Computed values

Q: What does DFT-r2SCAN give for the V_Al–S complex in rhodium aluminide (space group Pm-3m, cubic) (S with 8 Rh and 5 Al neighbors, incl. vacancy formation, μ_S from H2S with H2 released, μ_Al from pure Al) (remark: not checked against measurements)?
A: The solution energy E_sol excluding zero-point energy is 4.53 eV and the dissolution energy including zero-point vibrational energy is 4.44 eV.